Computed values

ScNi₉Sn₂ (space group No. 123) by DFT-r2SCAN -> (ρλ)_max (worst transport axis) 28.8 ×10⁻¹⁶ Ω m², transport spin polarisation 25 %
ScZr₅P₆ (space group No. 12) by DFT-r2SCAN -> average atomic basin volume of scandium from Bader analysis 10.4 Å³, average atomic basin volume of zirconium from Bader analysis 13.6 Å³, average atomic basin volume of phosphorus from Bader analysis 24.0 Å³
Y₂Au₃GaAl₄ (space group No. 115) by DFT-r2SCAN -> per-atom electron population of the occupied Y(4d) states 2.1, band center ε_4d − EF of occupied Y states -2.27 eV, per-atom electron population of the occupied Au(5d) states 9.5, band center ε_5d − EF of occupied Au states -5.77 eV, per-atom electron population of the occupied Ga(4s) states 1.0, band center ε_4s − EF of occupied Ga states -7.08 eV
C13H9ClFNO (space group Cc) by r²SCAN+rVV10 -> average atomic basin volume of carbon from Bader analysis 10.6 Å³, average atomic basin volume of hydrogen from Bader analysis 6.3 Å³, average atomic basin volume of oxygen from Bader analysis 17.5 Å³, average atomic basin volume of nitrogen from Bader analysis 14.0 Å³, average atomic basin volume of chlorine from Bader analysis 26.8 Å³, average atomic basin volume of fluorine from Bader analysis 16.5 Å³
BaHgOsO₆ (space group No. 5) by DFT-r2SCAN -> electron effective mass perpendicular to the bc plane 4.6 m₀, electron m* (∥ b) 13 m₀, electron effective mass along [001] 45 m₀
ScMgGe (space group No. 189) by DFT-r2SCAN -> per-atom electron population of the occupied Sc(3d) states 2.0, band center ε_3d − EF of occupied Sc states -1.87 eV, per-atom electron population of the occupied Ge(4s) states 1.5, band center ε_4s − EF of occupied Ge states -9.17 eV, per-atom electron population of the occupied Ge(4p) states 3.9, band center ε_4p − EF of occupied Ge states -2.94 eV
Li₄CeY₃S₈ (space group No. 166) by r²SCAN shifted to the HSE06 gap -> RI at 589 nm (polarization ⊥ c) 2.25, n (E ∥ c, λ = 589 nm) 2.15
Sr₃InCrO₆ (space group No. 167) by r²SCAN+U -> shear modulus G 69.4 GPa, tensile modulus 174 GPa, Poisson's ratio 0.26, crystal density 5.76 g cm⁻³, K 119 GPa, universal elastic anisotropy index 0.30
RbAgSnBr₄ (space group No. 11) by r²SCAN+rVV10 -> hull distance 79 meV atom⁻¹, cohesive energy 2.92 eV atom⁻¹, crystal density 4.67 g cm⁻³, E_form (SOC) -0.998 eV atom⁻¹
Sc₆In₂C (space group No. 225) by DFT-r2SCAN -> interband imaginary permittivity ε″ at 3 eV 13, interband imaginary permittivity ε″ at 5 eV 12
Li₂HP₃O₉ (space group No. 1) by DFT-HSE06 -> computed band-gap energy 7.8 eV
Sr₂NiAgSn₄ (space group No. 38) by DFT-r2SCAN -> N(EF) 0.40 per eV per atom
NbOF₃ (space group No. 136) by r²SCAN+rVV10 -> hull distance 64 meV atom⁻¹, cohesive energy 5.68 eV atom⁻¹, crystal density 4.20 g cm⁻³
Ca₂SbS (space group No. 166) by r²SCAN+rVV10 -> electric field gradient (EFG) Vzz at calcium nuclei -0.74 ×10²¹ V/m², EFG asymmetry parameter η at the Ca site 0.00, unsigned quadrupole coupling constant (QCC) of Ca 0.734 MHz, position of the highest-frequency peak in the calcium NQR spectrum 0.157 MHz, electric field gradient (EFG) Vzz at antimony nuclei -29.7 ×10²¹ V/m², EFG asymmetry parameter η at the Sb site 0.00
CsEuZnSe3 (space group Cmcm) by r²SCAN+rVV10 -> average Bader charge of Cs 0.81 e, average Bader charge of Eu 1.66 e, average Bader charge of Zn 0.73 e, average Bader charge of Se -1.07 e
Y₆ZnS₄ (space group No. 63) by DFT-r2SCAN -> dNN(Y–S) 2.72 Å, dNN(Y–Zn) 2.97 Å